Calculated properties

Task: estimate the Stillinger-Weber (force field) result for Cd3 Te4 Zn1 (R3m, rhombohedral).
Answer: bulk modulus 46 GPa

Q: What does DFT-PBEsol give for Al1 Fe1 O2 Sc6 (Fm-3m, cubic)?
A: The bulk modulus is 111 GPa.

Task: estimate the DFT-PBEsol result for S1 Se1 Sr2 (R-3m, rhombohedral).
Answer: bulk modulus 49 GPa

Task: estimate the DFT-PBEsol result for Ti2FeIr2PdAl2 (P-4m2).
Answer: bulk modulus 217 GPa

Q: What does PET-OMat-S (machine-learned potential) give for Cd1 Mg1 Se3 Zn1 (P21, monoclinic)?
A: The bulk modulus is 49 GPa.

Task: estimate the EAM (force field) result for Al5 Ti3 (Fmm2, orthorhombic) (remark: doubtful: it relaxed to a cell whose proportions differ from the given one's by over 8%).
Answer: bulk modulus 49 GPa

Task: estimate the PET-OMAD-S+D3(BJ) (machine-learned potential) result for CuInSiS4 (I-4).
Answer: bulk modulus 48 GPa

Task: estimate the DFT-PBEsol result for Ga2 In1 N4 Y1 (I-4, tetragonal).
Answer: bulk modulus 150 GPa

Q: What does SevenNet-l3i5 (machine-learned potential) give for In3 S6 Sc1 (R3, rhombohedral)?
A: The bulk modulus is 72 GPa.

Task: estimate the vdW-DF3-opt2 result for Ag2 Rb2 Se1 Te1 (P-6m2, hexagonal).
Answer: bulk modulus 28 GPa

Q: What does PET-OMat-S (machine-learned potential) give for Al2 Cu1 Zr1 (Cmcm, orthorhombic)?
A: The bulk modulus is 115 GPa.

Task: estimate the DFT-PBEsol result for In6 P5 Sb1 (C222, orthorhombic).
Answer: bulk modulus 62 GPa

Q: What does DFT-PBEsol give for Ca2 Ir3 La2 Ru1 Sn4 (Fmm2, orthorhombic)?
A: The bulk modulus is 76 GPa.

Task: estimate the DFT-PBEsol result for Ag2 Bi2 Cs3 Rb1 (Pm, monoclinic).
Answer: bulk modulus 14 GPa

Task: estimate the DFT-PBEsol result for Ge2 Ti2 V1 Zr1 (P4mm, tetragonal).
Answer: bulk modulus 143 GPa

Task: estimate the rVV10 result for CdGa2SnO6 (P-3m1).
Answer: bulk modulus 99 GPa

Task: estimate the DFT-PBEsol result for CuNbAl2 (P4/mmm).
Answer: bulk modulus 147 GPa

Task: estimate the WC result for Cs1 I3 Tl2 (P-3m1, trigonal).
Answer: bulk modulus 15 GPa

Task: estimate the SevenNet-0+D3(BJ) (machine-learned potential) result for Ba5N2S2 (C2/m).
Answer: bulk modulus 37 GPa

Task: estimate the DFT-r2SCAN result for F1 H3 Sr2 (Pn-3m, cubic).
Answer: bulk modulus 46 GPa

Q: What does DFT-r2SCAN give for Co4 Ge2 Ni3 (P-3m1, trigonal) (remark: doubtful)?
A: The bulk modulus is 186 GPa.

Task: estimate the PET-OMAD-S (machine-learned potential) result for C6 Hf2 Ta3 V1 (P3m1, trigonal).
Answer: bulk modulus 280 GPa

Task: estimate the PET-OMat-S (machine-learned potential) result for Au1 Ni2 Sr2 (Immm, orthorhombic).
Answer: bulk modulus 56 GPa

Q: What does DFT-PBEsol give for Sc2 Te1 (P-3m1, trigonal)?
A: The bulk modulus is 60 GPa.